First-principles data

orthorhombic SnO in No. 64, p-type transport / HSE06 + SOC / thermopower S with 1e+18 carriers/cm³ at 300 K 578 μV/K / thermopower S with 1e+19 carriers/cm³ at 300 K 382 μV/K / thermopower S with 1e+20 carriers/cm³ at 300 K 201 μV/K / thermopower S with 1e+21 carriers/cm³ at 300 K 65 μV/K
rhombohedral ZnSnAs2 in No. 160, p-type transport / r2SCAN + SOC (remark: The undoped crystal's own electrons and holes change the coefficient by 10 μV/K or more up to 10¹⁹ per cm³ at 300 K, up to 10²⁰ at 600 K and up to 10²⁰ at 900 K, and the second set's often at heavier doping and lower temperature too. Those values, of which some even have their sign reversed, hang on the gap, and on giving electrons and holes the same relaxation time. r2SCAN usually makes a gap too narrow. HSE06 gives these bands a gap of 0.04 eV) / thermopower S with 1e+18 carriers/cm³ at 300 K -60 μV/K / thermopower S with 1e+19 carriers/cm³ at 300 K 94 μV/K / thermopower S with 1e+20 carriers/cm³ at 300 K 97 μV/K / thermopower S with 1e+21 carriers/cm³ at 300 K 28 μV/K
Hf3ZrO8 in P-1, electrons / HSE06 + SOC / thermopower S with 1e+18 carriers/cm³ at 300 K -579 μV/K / thermopower S with 1e+19 carriers/cm³ at 300 K -382 μV/K / thermopower S with 1e+20 carriers/cm³ at 300 K -195 μV/K / thermopower S with 1e+21 carriers/cm³ at 300 K -58 μV/K
tetragonal ScSnNbO6 in No. 102, p-type transport / HSE06 + SOC / thermopower S with 1e+18 carriers/cm³ at 300 K 568 μV/K / thermopower S with 1e+19 carriers/cm³ at 300 K 371 μV/K / thermopower S with 1e+20 carriers/cm³ at 300 K 184 μV/K / thermopower S with 1e+21 carriers/cm³ at 300 K 49 μV/K
orthorhombic Sr2TaO3N in No. 63, electron carriers / HSE06 + SOC / thermopower S with 1e+18 carriers/cm³ at 300 K -482 μV/K / thermopower S with 1e+19 carriers/cm³ at 300 K -284 μV/K / thermopower S with 1e+20 carriers/cm³ at 300 K -94 μV/K
monoclinic Ag2HgSiSe3S in No. 8, p-type transport / r2SCAN + SOC (remark: The undoped crystal's own electrons and holes change the coefficient by 10 μV/K or more up to 10¹⁸ per cm³ at 600 K and up to 10¹⁹ at 900 K, and the second set's often at heavier doping and lower temperature too. Those values, of which some even have their sign reversed, hang on the gap, and on giving electrons and holes the same relaxation time. r2SCAN usually makes a gap too narrow. HSE06 gives these bands a gap of 1.21 eV) / thermopower S with 1e+18 carriers/cm³ at 300 K 515 μV/K / thermopower S with 1e+19 carriers/cm³ at 300 K 322 μV/K / thermopower S with 1e+20 carriers/cm³ at 300 K 158 μV/K / thermopower S with 1e+21 carriers/cm³ at 300 K 53 μV/K
rhombohedral GaS in No. 166, electron carriers / HSE06 + SOC / thermopower S with 1e+18 carriers/cm³ at 300 K -538 μV/K / thermopower S with 1e+19 carriers/cm³ at 300 K -341 μV/K / thermopower S with 1e+20 carriers/cm³ at 300 K -157 μV/K / thermopower S with 1e+21 carriers/cm³ at 300 K -46 μV/K
orthorhombic Sr2LaTa3O11 in No. 71, p-type transport / HSE06 + SOC / thermopower S with 1e+18 carriers/cm³ at 300 K 629 μV/K / thermopower S with 1e+19 carriers/cm³ at 300 K 431 μV/K / thermopower S with 1e+20 carriers/cm³ at 300 K 238 μV/K / thermopower S with 1e+21 carriers/cm³ at 300 K 77 μV/K